DFT results

PET-OMat-S (machine-learned potential) gives tetragonal LaNi$_4$In$_6$ (I$\bar{4}$2m) a V/N of 20.0 Å^3/atom.
DFT-r2SCAN gives Ge substituting for Nb in A15 Nb3Sn (Pm-3n) (1 in 24) a density of states within about 0.4 eV of the Fermi energy of 0.874 states/eV per atom.
DFT-r2SCAN predicts that orthorhombic Sn$_3$Ge$_5$C$_2$ (Imm2) has a density of states within about 0.2 eV of the Fermi energy of 0.154 states/eV per atom.
rVV10 gives PdV2S2Se4 (C2/m) an E$_{form}$ of -0.59 eV per atom.
DFT-PBEsol gives tetragonal HfZrTa$_2$Ge$_2$ (I4mm) a density of states within about 0.4 eV of the Fermi energy of 0.486 states/eV per atom.
rSCAN predicts that orthorhombic Cs$_2$AgCuBrCl$_5$ (Fmm2) (remark: doubtful: it includes the strain energy of another functional's geometry) has an E$_{mix}$ (ref. Cs$_2$AgCuBr$_6$ and Cs$_2$AgCuCl$_6$, both I4/mmm) of -1.985 meV/atom.
DFT-HSE06 gives a neutral vacancy on the Ag sublattice (V$_{Ag}$) (next to 3 Ag, 1 S and 2 Te) in monoclinic Ag$_2$TeS (Pc) (32-atom host supercell) a calculated largest E$_g$ near the Fermi energy of 0.922 eV and a calculated energy gap between occupied and unoccupied states of 0.000 eV.
r2SCAN+SOC gives a neutral H interstitial defect (H$_{i}$) in hexagonal HfTi$_3$C$_2$ (P6$_3$/mmc) (48-atom supercell, referenced to the pure elements) (remark: doubtful: it includes the strain energy of another functional's geometry) a defect formation energy of -0.73 eV.
vdW-DF-cx gives a neutral vacancy on the Sr sublattice (V$_{Sr}$) in tetragonal Sr$_2$Au$_4$InGa$_3$ (P$\bar{4}$m2) (30-atom host supercell) a density of states within about 0.4 eV of the Fermi energy of 0.448 states/eV per atom.
DFT-r2SCAN predicts that a neutral Ga interstitial (Ga$_{i}$) in monoclinic Sr$_2$IrGa$_2$ (C2/m) (30-atom supercell, referenced to the pure elements) has a defect formation energy of 0.71 eV.
vdW-DF2 gives the (100) surface plane of orthorhombic Ca$_2$Pb (dicalcium plumbide) (Pnma) (7.4 Å slab) a VBM depth below vacuum of 3.23 eV.
r2SCAN+rVV10+SOC gives the (010) surface of Au2ZnAl2 (Pmmn) (10.8 Å film) (remark: doubtful: it includes the strain energy of another functional's geometry) a specific surface energy of 1.29 J/m^2.